{"formula": "three-step thermal Ru ALD (Ru(acac)3 → O2 → H2) on Ru(0001)", "case": "doses: 10 Pa for 2 s then 100 Pa for 10 s then 100 Pa for 10 s, with 5 s purges, acac: acetylacetonate", "xc": "a mean-field microkinetic model on RPBE//rev-vdW-DF2 (worse than guessing on published processes)", "remark": "this model missed its lab check; the model has no sink for the precursor's carbon, so any that stays limits growth; etching; that may be false, as this functional puts deposition too far uphill; etching may be this functional's error", "net growth per cycle (GPC) of Ru at 400 °C [atoms/nm²]": -1.1}